First-principles data

| crystal | symmetry | method | remark | result |
|---|---|---|---|---|
| BaCu$_2$Ga | P6$_3$/mmc | DFT (r2SCAN) | - | lightness (L*) 83; CIELAB red-green coordinate a* -5; CIELAB b* (+ yellow, − blue) 16; C* 17 |
| InSnO2F | P4mm | r2SCAN+rVV10 | - | m$_h$ (∥ ab) 1.4 m_0; m*$_h$,∥c 3.9 m_0 |
| La2AgAu3 | Fmmm | DFT (r2SCAN) | - | volume-specific absorption cross-section σ$_{abs}$/V of a small sphere in H₂O (400–700 nm) 35 μm²/μm³; volume-specific absorption cross-section σ$_{abs}$/V of a small sphere in H₂O (700–1350 nm) 4.4 μm²/μm³ |
| Ba$_3$Pd$_4$Ga$_4$ | I$\bar{4}$3m | DFT (r2SCAN) | metallic, and in good metals electrons carry most of the heat | bulk-to-shear modulus ratio 2.89; compressional wave velocity 3.70 km/s; transverse speed of sound 1.80 km/s; Debye sound velocity v$_D$ 2.02 km/s; Debye characteristic temperature 210 K; κ$_{min}$ 0.49 W/(m K) |